DFT results

compound & symmetry & case & method & remark & result \\
\hline
Co_6/SiO2(101) (α-cristobalite, 2.4 OSiMe3 nm⁻², 2.4 OH nm⁻²) & - & lowest form found, unreacted with the surface & r²SCAN+rVV10 & this method missed its lab check; may include a change of the surface itself; an atom lies within the surface; rests on an intact structure that is metastable against reacting with the surface; the reference is hcp Co, though this method puts fcc lower & energy per atom relative to the bulk metal 2.27 eV \\
surface reaction SiH3N(CH3)2(a) → N(CH3)2(a) + SiH3(a) on NiSi(010) terminated by both Ni and Si atoms (cell with b < a < c) & - & - & harmonic transition-state theory on RPBE//rev-vdW-DF2 & - & log10 of the forward rate constant in s⁻¹ (200 °C) 10.8; log10 of the forward rate constant in s⁻¹ (300 °C) 11.4; log10 of the forward rate constant in s⁻¹ (400 °C) 11.8; log10 of the reaction probability per collision from the gas (300 °C) -4.3 \\
GaSb & F-43m & Te on Sb's site at the Sb core of the 90° Shockley partial, Burgers vector 1/6⟨112⟩, line along ⟨110⟩, glide plane (111), core structure: glide set, with the double-period reconstruction, one defect per 17.3 Å of line & dielectric-dependent r²SCAN hybrid on r²SCAN geometries & the same calculation in r2SCAN missed its lab check in Si; includes the potential of a charged line, which depends on the cell; an electronic state is unsure & binding energy to the dislocation (positive if they attract, Fermi level at mid-gap, charge -1 at the core and +1 in the bulk) 0.62 eV \\
gas-phase dissociation WCl5(NEt2)⁺ → WCl4(NEt2) + Cl⁺ & - & - & ωB97M-V//ωB97X-D3(BJ) & not checked against measurements; the ion is at best metastable & dissociation energy at 0 K 6.30 eV \\
individual cobalt atom adsorbed on the (111) surface of iridium under an equibiaxial compressive strain of 1.5% & - & - & transition-state theory on RPBE with r²SCAN+rVV10's prefactor & not checked against measurements & rate per path of hopping in the easiest direction (25 °C) 1.7e+09 s⁻¹; rate per path of hopping in the easiest direction (100 °C) 7.2e+09 s⁻¹; rate per path of hopping in the easiest direction (250 °C) 3.8e+10 s⁻¹; rate per path of hopping in the easiest direction (400 °C) 9.4e+10 s⁻¹ \\
HfF4(-111) facet & - & reaction Hf(acac)2* + 2 F* → Hf vacancy + HfF2(acac)2(g) at a top Hf atom (originally bonded to 6 F), 1.78 nm² cell & ωB97M-V//r²SCAN+rVV10 & not checked against measurements & desorption energy of the etch product 3.72 eV \\
rutile SnO2 & #136 & Ni_Sn, charge +1, spin 1/2, about C2v symmetry, nucleus: O with 1 Ni at 1.93 Å and 2 Sn at 2.30 Å, with the most spin & DFT-HSE06 & - & net p spin on the atom (in its PAW sphere) 0.734 electrons \\
BN & #216 & Be_B-Mg_B associate, charge -1, spin 1/2, about Cs symmetry, nucleus: Mg with 4 N at 1.82 to 1.85 Å, part of the defect, 1.85 Å from the atom with the most spin & DFT-HSE06 & the isotropic part lacks core polarization & principal ²⁵Mg hyperfine value (smallest in size) 4.60 MHz; principal ²⁵Mg hyperfine value (middle in size) 4.66 MHz; principal ²⁵Mg hyperfine value (largest in size) -7.63 MHz \\
otherwise H-covered diamond(111) surface & - & reaction BH2* → BH* + H* (decomposition of an adsorbed fragment; the group's H moves to a surface C atom that is two bonds from its site) at two neighbouring top atoms (C-BH2 and bare C), 0.88 nm² cell & transition-state theory on r²SCAN+rVV10 & this method missed its lab check on barriers & log10 of the rate constant of crossing the barrier in s⁻¹ (700 °C) 8.0; log10 of the rate constant of crossing the barrier in s⁻¹ (900 °C) 8.8; log10 of the rate constant of crossing the barrier in s⁻¹ (1100 °C) 9.4 \\
monoclinic HfO2 & P21/c & Ca on Hf's site next to N on O's site, charge +2, spin 1/2, on the O site with 3 Hf at a mean 2.08 Å, about C1 symmetry, nucleus: N with 2 O at 1.35 to 1.36 Å, 2 Hf at 2.38 to 2.60 Å and 1 Ca at 2.49 Å, part of the defect and with the most spin & DFT-HSE06 & - & net p spin on the atom (in its PAW sphere) 0.455 electrons \\
bare Pt(111) facet & - & reaction WF6 → WF5* + F* (dissociative adsorption), 1.07 nm² cell & r²SCAN+rVV10 & its electronic state is in doubt & W-F distance at the transition state (a bond that the reaction breaks) 2.93 Å; lower bound on the transition state's imaginary frequency 57 cm-1 \\
amorphous multicomponent oxide with In, Ga and Zn cations in a mole ratio of 3:2:1 & - & O atom (neighbours Ga at 1.85 Å (which has 4 O), Zn at 1.89 Å (4 O), In at 2.17 Å (6 O)), defect-free, quenched sample 6, 1 eV broadening, energy scale calibrated to ZnO's measured peak & r²SCAN with a full core hole & such values missed their lab check; a learned potential made the glass & onset of the O K-edge absorption (where the cross-section reaches 0.25 Mb) 532.06 eV; centroid of the O K-edge absorption (over 528 to 548 eV) 538.55 eV; peak energy of the O K-edge absorption (1st of 2 peaks) 535.3 eV; peak energy of the O K-edge absorption (2nd of 2 peaks) 542.1 eV \\
anatase polymorph of TiO2 with substitution of 1 Ti by Bi and 1 O by F in every 16 formula units & - & lowest arrangement found, stress-free, space group Pm, the ideal anatase cell's axes a ≤ b, single domain at 0 K and fixed strain & DFT-PBEsol & the same calculation in r2SCAN+rVV10 missed its lab check; functionals give different space groups; the cell is polar, so this may be a frozen ferroelectric's response & lowest principal static permittivity 28.0; middle principal static permittivity 54.5; highest principal static permittivity 61.1 \\
zircon-type HfSiO4 & - & B_Si-Si_Hf associate, charge 0, spin 1/2, about C1 symmetry, nucleus: O with 1 Si at 1.59 Å and 1 Hf at 2.00 Å, 2.12 Å from the atom with the most spin & DFT-HSE06 & a lower, rearranged state exists & net p spin on the atom (in its PAW sphere) 0.208 electrons \\
AlN & - & Ca_Al-Zn_Al associate, charge -1, spin 1/2, about Cs symmetry & PBEsol on HSE06 geometries & - & net spin on all the Al atoms 0.02 electrons; net spin on all the Ca atoms 0.04 electrons; net spin on all the N atoms 0.91 electrons; net spin on all the Zn atoms 0.03 electrons \\
the gas-phase protolysis RhH(CO)4 + CH3SH → Rh(CH3S)(CO)4 + H2 & - & - & ωB97X-D3(BJ) & - & Rh-S distance (new bond in the first product) 2.38 Å; Rh-S Mayer bond order (new bond in the first product) 0.94; Hirshfeld charge on the Rh in the first product 0.20 e; H-H distance (new bond in the second product) 0.76 Å; H-H Mayer bond order (new bond in the second product) 1.00 \\
B-Nb2O5 & - & Au_i, in the growth that favours it most, with chemical potentials relative to the elements of 0 eV for Au & r²SCAN with HSE06 band edges & a lower state may be missing; an unsure finite-size correction; not checked against measurements & formation energy with Fermi level at valence band top (charge +5) -6.39 eV; formation energy with Fermi level at valence band top (charge +4) -4.80 eV \\
β-Si3N4 & #176 & Si_N-H_i associate, on the N site with 3 Si neighbours at a mean 1.74 Å, net spin 1 μB at charge -1 and 0 μB at charge -2, in a metastable form at charge -2 & HSE06 + one-dimensional multiphonon theory & one charge is never the lowest (negative U); the pair isn't bound at some charges; depends on where the coupling is taken; such values missed their lab check badly, and real capture can be far faster & direct multiphonon capture cross-section at 300 K (electron capture at charge -1) 9.9e-18 cm²; direct multiphonon capture cross-section at 150 K (electron capture at charge -1) 1.3e-18 cm²; direct multiphonon capture cross-section at 450 K (electron capture at charge -1) 2.5e-17 cm²; direct multiphonon capture coefficient at 300 K (electron capture at charge -1) 1.4e-10 cm³/s; activation energy of the capture cross-section near 300 K (electron capture at charge -1) 0.07 eV \\
H_fcc/Ru(0001) at θ_H = 1 & - & O atom (bonded to C and Si; one of 3 alike) of intact adsorbed (3-aminopropyl)triethoxysilane, coverage 0.63 per nm² & r²SCAN on r²SCAN+rVV10 geometries & at best metastable, as a reacted form is lower; the hole is probably overscreened in this small cell & Bader charge of O (with the core hole, counting its charge) -0.79 e; adsorbate's gain of Bader electrons with the core hole (which overstates the charge transfer) 0.29 \\
InAlP2 (P-4m2) with O on 6.25% of the P sites (1.4×10²¹ cm⁻³) & - & ordered alloy, periodic array of neutral dopants, at the undoped r2SCAN lattice, no spin-orbit coupling & LAK on r²SCAN geometries & not checked against measurements & calculated mean energy of the minority-spin impurity band in the gap (above the valence band edge) 1.43 eV; calculated bottom of the minority-spin impurity band in the gap (above the valence band edge) 1.08 eV; calculated top of the minority-spin impurity band in the gap (above the valence band edge) 1.52 eV; filling of the minority-spin impurity band in the gap 0.0 %; share on O of the minority-spin impurity band in the gap 11 %; share on O's neighbors of the minority-spin impurity band in the gap 45 % \\
individual gold atom adsorbed on the (110) surface of copper under an equibiaxial compressive strain of 1.5% & - & - & r²SCAN+rVV10 & - & distance to the nearest Cu atom (at its lowest site) 2.56 Å; height above the clean surface's outermost atom (at its lowest site) 1.37 Å; Bader charge (at its lowest site) -0.42 e; magnitude of its Hirshfeld spin moment (at its lowest site) 0.00 μB \\
MoO2Cl2 adsorbed on the Mo(321) surface precovered with 5.4 × 10^14 Al atoms/cm² & - & 1.11 nm² cell & optB88-vdW//rev-vdW-DF2 & the same calculation in rev-vdW-DF2 missed its lab check on clean surfaces; it may split as it lands; an adsorbed state may be short-lived & change in adsorption energy from the clean surface (positive if weaker) 0.74 eV \\
rutile-type TiO2 with 1 La and 1 Sb substituted on the Ti sublattice per 16-formula-unit cell & - & lowest arrangement found, stress-free, space group P1, the ideal rutile cell's axes a ≤ b, single domain at 0 K and fixed strain & DFT-PBEsol & the same calculation in r2SCAN+rVV10 missed its lab check; the rutile cell is partly reconstructed; the rutile cell can't hold a distortion that may lower it; seems to include a switch that may be irreversible; the cell is polar, so this may be a frozen ferroelectric's response; undoped rutile TiO2 comes out much too soft & permittivity between fields of ±1 MV/cm (along c) 248; polarization induced by 1 MV/cm (along c, in the stiffer sense) 11.20 μC/cm²; energy density stored at 1 MV/cm (along c, in the stiffer sense) 5.44 J/cm³; polarization induced by 1 MV/cm (along c, in the softer sense) 32.61 μC/cm²; energy density stored at 1 MV/cm (along c, in the softer sense) 5.76 J/cm³ \\
Ni & #225 & free-standing wire, 0.99 nm across and running along [110],, 18 atoms per repeat, 300 K, current along the wire & RPBE on rescaled PBEsol geometries & not checked against measurements & ballistic conductance 14.7 G₀; ballistic conductance per cross-sectional area 1.42 ×10¹⁵ S/m²; ratio to the bulk's ballistic conductance per area 0.814; ratio to the bulk's conductivity (at the same constant relaxation time) 0.833; share of the ballistic conductance in the majority spin channel 41 % \\
MgO & - & H_i, net spin 0 μB at charge +1 and 1 μB at charge 0 & HISS & one charge is never the lowest (negative U); one vibration describes it poorly; from an extrapolated curve; such values missed their lab check & Huang Rhys factor (charge 0, from the geometry of charge +1) 47 \\
Ti2AlN & #194 & Fe_i & RPBE on r²SCAN geometries & not checked against measurements & solution energy (against bulk Fe) 1.91 eV \\
gaseous ScCl2(NHtBu) & - & name: (tert-butylamido)dichloroscandium & B2GP-PLYP-D3(BJ)//ωB97X-D3(BJ) & not checked against measurements & vertical ionization energy 9.17 eV; adiabatic ionization energy (the cation is rearranged) 8.26 eV; vertical electron affinity 0.82 eV; adiabatic electron affinity 1.04 eV; anion vertical detachment energy 1.24 eV \\
reaction Ni(tmeda)Cl* + Al(C2H5)3Cl* → Ni(tmeda)(C2H5)Cl* + Al(C2H5)2Cl* on Al-terminated Ni2Al3(10-11) & - & tmeda: tetramethylethylenediamine & rev-vdW-DF2 & this method missed its lab check; the path may rise further; only an estimate, as no saddle converged & activation barrier from the separately adsorbed reactants 1.09 eV \\
Hf0.25Zr0.75O2:Y (Pca2₁, 6.25% cation-site substitution, 1.56% of O sites vacant for charge balance) & - & stress-free, one quasi-random Zr23Hf7Y2O63 cell & DFT (LDA) & not checked against measurements & Hill bulk modulus 222 GPa; Hill shear modulus 103 GPa \\
Mo5Si3 deposition via 5 Mo(CO)6(g) + 6 SiH2I2(g) → Mo5Si3(s) + 3 SiI4(g) + 30 CO(g) + 6 H2(g) & - & - & r²SCAN+rVV10//rev-vdW-DF2 & this method missed its lab check, putting depositions too far uphill & electronic reaction energy 22.63 eV; reaction free energy with each gas at 1 bar (200 °C) 2.79 eV; reaction free energy with each gas at 1 bar (300 °C) -0.96 eV; reaction free energy with each gas at 1 bar (400 °C) -4.67 eV \\
Al4Sb3As & #215 & Ge_As, an ordered alloy, with the pure elements as reservoirs & DFT-HSE06 & not checked against measurements & formation energy with Fermi level in mid gap 1.30 eV; most stable charge with Fermi level in mid gap -1 e; formation energy with Fermi level at valence band top (charge -1) 2.02 eV \\
GaN (P63mc) with Zr on 2.78% of the Ga sites (1.2×10²¹ cm⁻³) & - & periodic array of neutral dopants, at the undoped r2SCAN lattice, no spin-orbit coupling & LAK on r²SCAN geometries & not checked against measurements & Fermi level above the conduction band edge (undoped host with as many electrons in jellium) 1.304 eV \\